Calculated properties

formula & symmetry & case & theory & remark & result \\
\hline
zinc-blende AlAs & F-43m & interstitial B, in the growth that favours it most, with chemical potentials relative to the elements of -0.05 eV for B & r2SCAN with HSE06 band edges & a lower state may be missing; the guest may have taken a host atom's site; an unsure finite-size correction; not checked against measurements & E_f(q = +3, EF = E_VBM) 2.51 eV \\
interstitial C at the asymmetric 33.6° grain boundary (-2 -13 5)/(-3 -3 2) (Σ33) in bcc Mo & - & site ranked 32 of 76 from the most stable by a learned potential, 0.72 solute atoms per nm² & RPBE & not checked against measurements & solute energy relative to that at its most favourable site in bulk Mo (negative values indicate a segregation tendency) -1.05 eV \\
alpha-quartz SiO2 & P3221 & C on O's site next to interstitial Cu, charge +1, spin 1, about C1 symmetry, nucleus: Cu with 1 C at 1.90 Å and 3 O at 2.05 to 2.11 Å, part of the defect, 1.9 Å from the atom with the most spin & HSE06 hybrid DFT & the ground state is unsure & spin-up minus spin-down electron count in the atom's Voronoi cell 0.544 electrons; s-projected spin magnetization within the atom's PAW sphere 0.026 electrons; net p-electron spin within the atom's projector augmented-wave sphere 0.028 electrons; d-orbital spin population in the atom's PAW sphere 0.430 electrons \\
pair of neutral H and Zr atoms in vacuum & - & lowest electronic state found, relative to the separate atoms & scalar-relativistic r2SCAN & not checked against measurements; r2SCAN's free Zr atom has a configuration that isn't the lowest in CCSD(T) & energy relative to the separated atoms at R = 1.5 Å -1.815 eV \\
amorphous Si2N2O slab bearing NH2 (1.7 nm⁻²), OH (3.4 nm⁻²) and NH (3.4 nm⁻²) & - & reaction BuSH → SBu* + H* (by S-H scission, opening one of the surface's Si-N bonds; BuSH = butanethiol), 1.18 nm² cell, gas at 10 Pa & transition-state theory on r2SCAN+rVV10 & this method missed its lab check on sticking probabilities; its edge-sharing tetrahedra may be unusually reactive; one patch of a glass that a learned potential made; the product can fall back, so it assumes a further step that takes 1 s; the slab has a lower form; with estimated vibrations & log₁₀ of the net reaction rate per surface site (s⁻¹) at 150 °C, side reactions ignored -11.8; log₁₀ of the net reaction rate per surface site (s⁻¹) at 250 °C, side reactions ignored -9.8; log₁₀ of the net reaction rate per surface site (s⁻¹) at 350 °C, side reactions ignored -8.8; log₁₀ of the net reaction rate per surface site (s⁻¹) at 450 °C, side reactions ignored -9.3 \\
pair of neutral Ni and Cd atoms in vacuum & - & lowest electronic state found, positive if the Cd end is positive & scalar-relativistic r2SCAN & - & dipole moment at a separation of 0.3 Å 1.10 D; dipole moment at a separation of 0.35 Å 0.35 D; dipole moment at a separation of 0.4 Å 1.64 D; dipole moment at a separation of 0.45 Å 1.96 D; dipole moment at a separation of 0.5 Å 0.56 D; dipole moment at a separation of 0.6 Å 1.20 D \\
Zn-Zr co-doped wurtzite AlN with 8.33% Zn and 8.33% Zr on the cation sites & - & (0001) film at -2% biaxial strain, one quasi-random Al40Zn4Zr4N48 cell & DFT-LDA & the same calculation in HSE06 missed its lab check & computed energy band gap (counting any defect levels) 2.4 eV \\
V-substituted 2H-WSe2 (P63/mmc, 2% of W replaced, N_V = 3.2×10²⁰ cm⁻³) & - & bulk layered crystal, periodic array of neutral dopants, at the undoped r2SCAN+rVV10 lattice, no spin-orbit coupling & TASK on r2SCAN+rVV10 geometries & not checked against measurements & distance of the Fermi level below the top of the valence band when as many holes are added to the undoped host's rigid bands 0.210 eV; DOS at the Fermi level in the rigid-band approximation (undoped host, same hole density) 2.4e+21 per eV per cm³ \\
gaseous SiMe3(NiPr2) & - & name: (diisopropylamino)trimethylsilane & ωB97M-V//ωB97X-D3(BJ) & not checked against measurements & vertical ionization energy 7.67 eV; IP_ad 7.25 eV \\
Hf0.5Zr0.5O2 (polar orthorhombic Pca2₁) doped with Gd on 6.25% of the cation sublattice and charge-balanced by vacancies on 1.56% of O sites & - & (001) film at +1% biaxial strain, one quasi-random Hf15Zr15Gd2O63 cell & r2SCAN+rVV10 & - & ⟨Z*⟩ of Gd 4.02 e; ⟨Z*⟩ of Hf 5.22 e; ⟨Z*⟩ of Zr 5.29 e; ⟨Z*⟩ of O -2.63 e \\
gaseous SiMeBr2 & - & name: dibromo(methyl)silicon & r2SCAN-D4//ωB97X-D3(BJ) & not checked against measurements & vertical ionization energy 8.26 eV; IP_ad 7.24 eV; vertical electron affinity (VEA) 1.28 eV; electron affinity E(optimized neutral) − E(optimized anion) 2.18 eV; VDE of the anion 2.88 eV \\
low-density a-InGaZnO4 (ρ = 5.53 g/cm³) & - & O atom (neighbours Ga at 1.85 Å (which has 4 O), Zn at 1.87 Å (3 O), Ga at 2.13 Å (5 O), In at 2.28 Å (6 O)), defect-free, quenched sample 3, 1 eV broadening, energy scale calibrated to ZnO's measured peak & r2SCAN with a full core hole & not checked against measurements; a learned potential made the glass & O K-edge XANES peak height (absolute cross section, peak 1 of 2) 1.18 Mb; O K-edge XAS peak cross-section (peak 2 of 2) 0.93 Mb \\